Fe2Si3Tc3 [P63/mcm]
functional: r²SCAN
formation energy: -0.5 eV per atom